Within DFT (PBE), a (100) slab of LuNi2B2C (lutetium nickel borocarbide) [I4/mmm] (slab thickness = 5.2 Å) is found to have a specific surface energy of 2.27 J m-2.
The (0001) surface of β-Ge3N4 [P63/m] (6.2 Å film) was studied in MACE-MPA-0 (machine-learned potential), where its specific surface energy equals 1.68 J m-2.
Within DFT (r2SCAN), a (110) slab of Ni2PtFe [Pmmm] (slab thickness = 8.4 Å) (remark: doubtful: it includes the strain energy of another functional's geometry) is found to have a specific surface energy of 1.87 J m-2.
Within DFT (r2SCAN), a (001) slab of pseudobrookite magnesium dititanate (slab thickness = 15.0 Å) is found to have a specific surface energy of 1.41 J m-2.
A (110) slab of CoMoTa2 [Fm-3m] (slab thickness = 8.8 Å) was studied in PET-OMat-S (machine-learned potential), where its specific surface energy equals 2.33 J m-2.
A (11-20) slab of ZnAlInO4 [R3m] (slab thickness = 4.9 Å) was studied in PET-OMat-S (machine-learned potential), where its specific surface energy equals 1.15 J m-2.
Within DFT (PBE), a (11-20) slab of BiPt2Lu2Sb [R3m] (slab thickness = 6.9 Å) (remark: doubtful: it includes the strain energy of another functional's geometry) is found to have a specific surface energy of 1.16 J m-2.
The (0001) surface of CaMg2Sb2 [P-3m1] (7.5 Å film) was studied in PBE+D3(BJ) (remark: doubtful: it includes the strain energy of another functional's geometry), where its specific surface energy equals 0.75 J m-2.
A (010) slab of Sc3Y2N5 [Immm] (slab thickness = 9.3 Å) was studied in DFT (PBE) (remark: doubtful: it includes the strain energy of another functional's geometry), where its specific surface energy equals 0.96 J m-2.
Within rev-vdW-DF2, a (010) slab of FeB-type hafnium monosilicide [Pnma] (slab thickness = 3.8 Å) (remark: doubtful: it includes the strain energy of another functional's geometry) is found to have a specific surface energy of 2.21 J m-2.
Within PET-OMAD-S (machine-learned potential), the (11-20) surface of NbMoN2 [P-6m2] (5.8 Å film) is found to have a specific surface energy of 2.35 J m-2.
A (110) slab of W (wolfram) [Im-3m] (slab thickness = 9.0 Å) was studied in DFT (LDA) (remark: doubtful: it includes the strain energy of another functional's geometry), where its specific surface energy equals 3.66 J m-2. Experimentally, W (Im-3m) has a mean surface energy of 2.8 J/m² (crystal-vapor).
A (11-20) slab of BP (boron monophosphide) [R-3m] (slab thickness = 4.8 Å) was studied in r²SCAN+D3(BJ)-ATM, where its specific surface energy equals 2.35 J m-2.
Within MACE-MPA-0 (machine-learned potential), a (010) slab of VO2 (vanadium(IV) oxide) [Pnma] (slab thickness = 3.8 Å) is found to have a specific surface energy of 0.41 J m-2.
Within DFT (r2SCAN), a (001) slab of HfZrO4 (hafnium zirconate) [P21/c] (slab thickness = 10.7 Å) (remark: doubtful: it includes the strain energy of another functional's geometry) is found to have a specific surface energy of 1.58 J m-2.
A (001) slab of rammelsbergite (nickel diarsenide) [Pnnm] (slab thickness = 3.6 Å) was studied in PET-OMat-S (machine-learned potential), where its specific surface energy equals 0.85 J m-2.
Within DFT (PBE), a (111) slab of fluorite-type cobalt disilicide [Fm-3m] (slab thickness = 15.3 Å) (remark: doubtful: it includes the strain energy of another functional's geometry) is found to have a specific surface energy of 1.45 J m-2.
A (100) slab of ZrCo2Si2 [I4/mmm] (slab thickness = 5.6 Å) was studied in SevenNet-0 (machine-learned potential), where its specific surface energy equals 2.19 J m-2.
A (010) slab of Al2Ni2CoTi [Amm2] (slab thickness = 6.1 Å) was studied in DFT (r2SCAN) (remark: doubtful: the cell's symmetry or starting geometry may have kept it from a lower structure), where its specific surface energy equals 2.00 J m-2.
A (100) slab of NbMnO4 [I-4m2] (slab thickness = 7.9 Å) was studied in PET-OMat-S (machine-learned potential), where its specific surface energy equals 0.36 J m-2.
A (001) slab of beta-antimony(III,V) oxide (slab thickness = 9.2 Å) was studied in r²SCAN+rVV10, where its specific surface energy equals 1.59 J m-2.
A (0001) slab of β-trisilicon tetranitride (slab thickness = 4.4 Å) was studied in PBE+D3(BJ) (remark: doubtful: it includes the strain energy of another functional's geometry), where its specific surface energy equals 3.18 J m-2. In the lab, Si3N4 (phase not stated) shows a mean surface energy of 1.8 J/m² (clean powder).
A (110) slab of chalcopyrite copper gallium selenide [I-42d] (slab thickness = 11.9 Å) was studied in DFT (PBE) (remark: doubtful: it includes the strain energy of another functional's geometry), where its specific surface energy equals 0.31 J m-2.
A (001) slab of PdAs2 (palladium diarsenide) [Pa-3] (slab thickness = 9.0 Å) was studied in DFT (PBEsol), where its specific surface energy equals 0.95 J m-2.